Computed values

| Crystal | Symmetry | System | Functional | Workfunction [eV] |
|---|---|---|---|---|
| (100)-oriented Ni4ScSi surface | Cccm | no spin | r²SCAN | 4.47 |
| (011)-oriented orthorhombic GePd surface | - | - | r²SCAN | 4.67 |
| Hf2ReZn | Fm-3m | (210) surface | GGA-PBEsol | 4.03 |
| Ba6AgS5 | P-3m1 | (01-12) surface | r2SCAN+rVV10 | 2.27 |
| (001)-oriented C6Ta7 surface | I4/mmm | - | r²SCAN | 3.46 |
| Er3CoI3 | P21/m | (001) surface, no spin | r2SCAN+rVV10 | 3.36 |
| (001)-oriented Sb2Ti surface | C2/m | - | GGA-PBEsol | 4.86 |
| Ni4Be2Zn2Si | I4mm | (110) surface | r²SCAN | 4.88 |
| Sc2GaAs | Cmcm | (010) surface | r²SCAN | 4.07 |
| (11-2)-oriented AlIr3Ti2 surface | C2/m | - | r²SCAN | 4.61 |
| (110)-oriented GaRuSc2 surface | Fm-3m | - | r²SCAN | 3.81 |
| (001)-oriented AlCo5Te2 surface | I4/mmm | - | r²SCAN | 4.67 |